DFT results

Formula & Symmetry & Theory & Remark & Formation energy per atom [eV atom⁻¹] \\
\hline
orthorhombic AsBi$_2$PSc$_4$ & Imma, #74 & DFT-LDA & doubtful: it includes the strain energy of another functional's geometry & -1.07 \\
LuAg5 & C2/m & r2SCAN+D3(BJ)+SOC & doubtful: it includes the strain energy of another functional's geometry & -0.11 \\
orthorhombic As$_2$In$_5$N$_2$P & Imm2, #44 & r2SCAN meta-GGA & - & -0.13 \\
orthorhombic Ga$_3$Ge$_2$PtSc$_2$Y & Amm2, #38 & r2SCAN meta-GGA & - & -0.87 \\